Q: What does r²SCAN+rVV10 give for the (010) surface of TlSn2Br5 (P21/c)?
A: The surface energy γ is 0.21 J/m2.

Task: estimate the r2SCAN result for Sn2Bi (R-3m).
Answer: magnetic moment 0.00 Bohr magnetons per atom

Task: estimate the r²SCAN+U result for Cs4Ni3O5(O2) (C2/m) (remark: the magnetic order is undecided).
Answer: site magnetic moment (max.) 0.81 μB, magnetisation μ0M 0.07 T and energy of the lowest non-ferromagnetic order relative to the ferromagnetic state 0.0 meV per magnetic atom

Q: What does r2SCAN give for the (010) surface of TiSn3O8 (Pc)?
A: The surface energy γ is 1.10 J/m2.

Task: estimate the HSE06 result for SrZn2Ga2N4 (P4/m).
Answer: calculated bandgap energy 2.30 eV

Task: estimate the HSE06 result for RuOs3Al12 (Pmm2).
Answer: calculated bandgap energy 0.00 eV

Q: What does r2SCAN give for the (2-1-12) surface of Rh6Sn5Bi (P31m)?
A: The surface energy γ is 1.40 J/m2.

Task: estimate the r2SCAN result for LaRh3O6 (Pnma).
Answer: cutoff MFP giving half of the total lattice thermal conductivity at 300 K by the BTE with the r2SCAN meta-GGA 75.0 nm and r2SCAN BTE 4ph share of heat-carrying phonon scattering at T = 300 K 2.9 %

Task: estimate the r2SCAN result for Li4MgHf15N20 (P4/m).
Answer: volume 11.1 Å³/atom

Task: estimate the AMSET without the carriers' screening of phonons (r²SCAN's bands fitted to HSE06's, with spin-orbit coupling) result for Be3As2 (Ia-3) (temperature: 900, bands: hse06, carriers: holes, doping: 19).
Answer: p-type Seebeck coefficient S (10¹⁹ cm⁻³, 900 K, AMSET) 386 uV/K, p-type PF_max (AMSET, 900 K) 31.5 μW/(cm K²), maximum p-type power factor along the best axis at 900 K from AMSET 31.5 μW/(cm K²), p-type power factor anisotropy at 900 K (AMSET, best-axis peak over worst-axis value at the same doping) 1.0 and dimensionless figure of merit at 900 K, optimized over hole concentration, for an assumed phonon thermal conductivity 1.14

Task: estimate the r²SCAN+U result for Ba4Mn3O10 (Cmce).
Answer: bulk modulus B 111 GPa

Q: What does r²SCAN+U give for SrV10O15 (Cmce)?
A: The formation energy from the elements is -2.54 eV per atom.